1. amorphous In-Ga oxide (In:Ga = 1:2), Ga atom (bonded to 4 O at 1.83 to 1.89 Å), defect-free, quenched sample 5: r²SCAN with semicore states (remark: such values missed their lab check; a learned potential made the glass; the sign means little, as η is near 1) quadrupole interaction constant C_Q of the ⁷¹Ga nucleus -19.8 MHz